Simulation summary

| Compound | Space group | Case | Theory | Remark | Result |
|---|---|---|---|---|---|
| α-cristobalite SiO2(101) with 4.9 single silanols per nm² | - | C atom (in C3H10NOSi; bonded to 3 H and N; one of 2 alike) of the adsorbed product of the step O-SiMe2(NMe2)* + H2O → O-SiMe(NMe2)(OH)* + CH4 (earlier: SiMe2(NMe2)2 binds at O-H and loses NMe2 as HNMe2), coverage 0.61 per nm² | HSE06 ΔSCF on r²SCAN+rVV10 geometries | not checked against measurements; the product may have lower forms | C 1s photoemission peak shift on the binding-energy scale, taking C coordinated to 3 H and one N in vapor-phase SiMe2(NMe2)2 as zero 0.07 eV |
| atomic Zn adsorbed on Mo(110) | - | - | optB88-vdW//rev-vdW-DF2 | the same calculation in rev-vdW-DF2 missed its lab check on binding energies | adsorption Gibbs free energy ΔG<sub>ads</sub>(T, p) at T = 200 °C and p = 10 Pa, harmonic approximation -0.50 eV; adsorption Gibbs free energy ΔG<sub>ads</sub>(T, p) at T = 300 °C and p = 10 Pa, harmonic approximation -0.30 eV; adsorption Gibbs free energy ΔG<sub>ads</sub>(T, p) at T = 400 °C and p = 10 Pa, harmonic approximation -0.11 eV |
| bare Ru(0001) | - | F atom (bonded to Mo, and to Ru of the surface; F-Mo 1.98 Å, F-surface Ru 2.15 Å; one of 3 alike) of intact adsorbed MoF6, coverage 0.99 per nm² | PBEsol ΔSCF on r²SCAN+rVV10 geometries | not checked against measurements; at best metastable, as a reacted form is lower | ΔE<sub>B</sub>(F 1s) relative to Mo-bonded F in MoF<sub>6</sub> gas with the surface's pre-adsorption work function added -3.85 eV |
| InGaZnO<sub>4</sub> in the amorphous state | - | O atom (bonded to 3 In and 1 Zn; 3.76 Å from the defect) at interstitial H (charge -1; as a hydroxyl; nearest metals Zn at 2.4 Å, Zn at 2.6 Å, In at 2.8 Å, In at 2.8 Å and In at 2.9 Å) | DFT-r2SCAN | not checked against measurements; a learned potential made the glass; it may ionize in a larger cell; metals trap two of the electrons, and in HSE06 such forms are almost never as stable as charge +1; without the cell's charged background, about 0.2 eV higher per unit of positive charge; with the core hole its sign may differ | initial-state oxygen 1s core-electron binding energy minus its mean value in the film without defects 0.06 eV; initial-state chemical shift of the O 1s XPS binding energy from the same atom's defect-free value -0.05 eV |
| elementary step SiF<sub>3</sub>I* + * → SiF<sub>3</sub>* + I* on tetragonal WSi<sub>2</sub>(112) with Si termination | - | - | harmonic transition-state theory on r²SCAN+rVV10//rev-vdW-DF2 | the same calculation in rev-vdW-DF2 missed its lab check on barriers | base-10 logarithm of the forward reaction rate constant in s⁻¹ at 200 °C 8.6; base-10 logarithm of the forward reaction rate constant in s⁻¹ at 300 °C 9.3; base-10 logarithm of the forward reaction rate constant in s⁻¹ at 400 °C 9.7; base-10 logarithm of the per-site reverse rate constant in s⁻¹ at 300 °C and unit coverages -4.7; reactive sticking coefficient at 300 °C (log10) -3.7 |
| Ni<sub>2</sub>Ga<sub>3</sub> | P-3m1 | monocrystalline with (11-20) top facet, current flow along [0001], zero surface specularity | r²SCAN + a Boltzmann size-effect model | not checked against measurements; its bulk resistivity comes from a calculation that missed its lab check | 295 K resistivity of a 5 nm-thick film 19.7 micro-ohm cm; 295 K resistivity of a 10 nm-thick film 15.2 micro-ohm cm; 295 K resistivity of a 20 nm-thick film 12.4 micro-ohm cm |
| gas-phase reaction InMe3 + HF → InMe2F + CH4 | - | - | transition-state theory on r²SCAN-D4//PBE0-D3(BJ) | not checked against measurements; the barrier from the reactants' complex may be much higher | log10(k<sub>obs</sub>/s⁻¹) under pseudo-first-order conditions, 100 Pa co-reactant, 200 °C 5.3; log10(k<sub>obs</sub>/s⁻¹) under pseudo-first-order conditions, 100 Pa co-reactant, 300 °C 5.0; log10(k<sub>obs</sub>/s⁻¹) under pseudo-first-order conditions, 100 Pa co-reactant, 400 °C 4.7 |
| the gas-phase dissociative electron attachment e⁻ + MoCl5(NH2) → MoCl4(NH2) + Cl⁻ | - | - | PBE0-D3(BJ)//ωB97X-D3(BJ) | not checked against measurements | reaction threshold energy from thermochemistry at 0 K -2.40 eV |
| incoming C atom adsorbed on Rh(111) with 13.9 O per nm² already on the surface | - | in-plane cell area 1.01 nm² | RPBE//rev-vdW-DF2 | the same calculation in rev-vdW-DF2 missed its lab check on clean surfaces; an adsorbed atom has sunk below the surface | formation energy relative to CH<sub>4</sub>(g) and H<sub>2</sub>(g) 2.56 eV; change in adsorbate binding energy from the clean surface (positive = weakened, negative = strengthened) 0.80 eV |
| amorphous multicomponent oxide with In, Ga and Zn cations in a mole ratio of 1:3:2 | - | O atom (bonded to 2 Ga and 1 Zn; 3.58 Å from the defect) at interstitial H (charge -1; as a hydroxyl; nearest metals Ga at 2.4 Å, Zn at 2.5 Å, Zn at 2.5 Å, Zn at 2.7 Å and Ga at 2.7 Å) | LAK on r²SCAN geometries | such values missed their lab check; a learned potential made the glass; metals trap two of the electrons, and in HSE06 such forms are almost never as stable as charge +1; includes a lasting rearrangement of the glass | ¹⁷O C_Q 4.61 MHz |
| reaction of HF with In(OH)<sub>2</sub>(H<sub>2</sub>O)–AsH<sub>2</sub> (model compound for InAs) that cleaves the In–As linkage in aqueous solution | - | extra explicit H2O: 3, etchant: 1 mol/L, path: alternative to lowest found, mechanism: metal binds incoming group first | r²SCAN-D4/SMD//B3LYP-D4 | this method missed its lab check; the metal has fewer neighbors than in many solids, so may react far more easily than its film; the metal may hold too few waters; ωB97M-V's barriers on metals are below measured ones | activation free energy at 25 °C (largest rise from the reactants or any earlier minimum) 92.1 kJ mol⁻¹ |
| Co lattice-matched in-plane to an Al(100) substrate | - | - | rev-vdW-DF2 | the same calculation in r2SCAN+rVV10 missed its lab check on wetting; a layer relaxed to another structure in this method | energy change per atom on transferring metal from its unstrained bulk to monolayer 1 (negative when it wets) 0.54 eV; layer-resolved formation energy per atom, ML 2, relative to unstrained bulk metal 0.07 eV; Δγ for the first monolayer, bulk-metal reference 1.06 J m-2; monolayer binding energy per adatom, relative to atoms in vacuum, for the first ML (> 0 if bound) 4.63 eV; first-monolayer subsurface energy relative to the surface overlayer, per atom (negative if burial is favoured) -1.53 eV |